{"compound": "RuO4", "space_group": "C2/c", "system": "at 6 GPa", "method": "rVV10", "lowest optical phonon at the zone centre (negative if imaginary) [cm⁻¹]": 77.33}
{"compound": "Ti3S2Se3Te", "space_group": "P3m1, no. 156", "system": "strained +3.6% in shear between [11-20] and [1-100]", "method": "rVV10", "lowest optical phonon at the zone centre (negative if imaginary) [cm⁻¹]": 22.43}
{"compound": "NbCoRuSi2", "space_group": "I-4m2", "method": "HSE12", "remark": "doubtful: the cells may be in different spin or electronic states, so their differences needn't come from the stated change", "lowest optical phonon at the zone centre (negative if imaginary) [cm⁻¹]": 88.25}
{"compound": "Li3NbO4", "space_group": "I4/mmm, no. 139", "method": "r2SCAN", "lowest optical phonon at the zone centre (negative if imaginary) [cm⁻¹]": -149.5, "mean electronic relative permittivity": 4.510, "long-wavelength refractive index (mean over directions)": 2.124}
{"compound": "GaAlB3N5", "space_group": "R3m, no. 160", "method": "r2SCAN", "lowest optical phonon at the zone centre (negative if imaginary) [cm⁻¹]": 131.7, "mean electronic relative permittivity": 4.793, "long-wavelength refractive index (mean over directions)": 2.189, "birefringence (extraordinary less ordinary index)": -0.002}
{"compound": "Ti2CuAg3", "space_group": "P-6m2, no. 187", "system": "biaxially strained by +1.5% in the (11-20) plane, cell otherwise fixed", "method": "EAM (force field)", "lowest optical phonon at the zone centre (negative if imaginary) [cm⁻¹]": -38.60}
{"compound": "delta-TiN", "system": "biaxially strained by +2% in the (111) plane, cell otherwise fixed", "method": "LDA", "lowest optical phonon at the zone centre (negative if imaginary) [cm⁻¹]": 505.5}
{"compound": "HfPbS3Te", "space_group": "P3m1, no. 156", "system": "lattice fixed to that of HfSnS3Te", "method": "r²SCAN+rVV10", "lowest optical phonon at the zone centre (negative if imaginary) [cm⁻¹]": 18.72}